Simulation summary

When the defect pair of interstitial oxygen and off-center chlorine substituting for ruthenium in Ru [P6<sub>3</sub>/mmc, #194] (supercell of 96 sites, d(Cl–O) = 3.02 Å, no host neighbors in common, CN(Cl–Ru) = 3, CN(O–Ru) = 4) is calculated with r²SCAN (remark: not checked against measurements; may include binding to the vacancy beside Cl; the interaction reaches far, so further shells and periodic images may matter), the pair binding energy (positive when binding is favorable) is 0.308 eV.

When the Ag-S pair (Ag on Cu's site and S on Cu's site) in Cu [Fm-3m] (108-site supercell) is calculated with RPBE on rescaled r²SCAN geometries (remark: the same calculation in r2SCAN missed its lab check on indium's pairs in Cu and Ag), the binding energy Eb in the most energetically favorable arrangement identified (positive values indicate attraction) is 0.050 eV.